Computed values

Rh2CoAl4 (P4/mmm) / TASK / density of states within about 0.4 eV of the Fermi energy 0.406 states/eV per atom
NbCrB8 (C2/m) / SOGGA11 / density of states within about 0.4 eV of the Fermi energy 0.255 states/eV per atom / highest zone-center phonon frequency of the computed cell 882.6 cm^-1
Ga4N3As (Cm) / r2SCAN / density of states within about 0.4 eV of the Fermi energy 0.053 states/eV per atom
VUC2 (Pnma), neutral vacancy on the U sublattice, 32-atom simulation cell / HSEsol (remark: doubtful: the average over energy may be far from the value at the Fermi level itself, and can even change the other way) / density of states within about 0.4 eV of the Fermi energy 0.494 states/eV per atom
UMn4P2 (P42/mnm), neutral U vacancy, 28-atom cell / PBEsol (remark: doubtful) / density of states within about 0.4 eV of the Fermi energy 1.281 states/eV per atom / spin polarization ratio near the Fermi energy -4.54 % / total spin magnetic moment of the cell 0.838 μ_B / largest local spin magnetic moment μ_spin 1.117 μ_B
AgNi3Ca2Sb4 (P-4m2) / HSE06 / density of states within about 0.4 eV of the Fermi energy 0.368 states/eV per atom
Zr4GeP2 (P2_1/m) / PBEsol / density of states within about 0.4 eV of the Fermi energy 0.490 states/eV per atom
Au3PdMn2 (Cmmm), neutral Au on the Pd site, 36-atom simulation cell / r²SCAN+rVV10 / density of states within about 0.4 eV of the Fermi energy 0.380 states/eV per atom / total spin magnetic moment of the cell 0.000 μ_B / largest local spin magnetic moment μ_spin 4.374 μ_B
trigonal barium disilicide (P-3m1), W incorporated on the Ba sublattice, sublattice concentration 1/9 / vdW-DF2 / density of states within about 0.4 eV of the Fermi energy 0.435 states/eV per atom
As3Se4 (C2/m) / rev-vdW-DF2 / density of states within about 0.4 eV of the Fermi energy 0.202 states/eV per atom
Cu2AuTi (Fm-3m) / OFR2 / density of states within about 0.4 eV of the Fermi energy 0.596 states/eV per atom
theta-Al2Cu (I4/mcm) / r2SCAN / density of states within about 0.4 eV of the Fermi energy 0.319 states/eV per atom